DFT results

1. aqueous [MoO(SO4)(OH)(H2O)3], distorted octahedral, doublet, ligand bound by 1 sulfuryl O; ligand, in any protonation state: sulfate: ωB97M-V/SMD//B3LYP-D4 with no outer waters net spin population (α − β) on Mo 0.98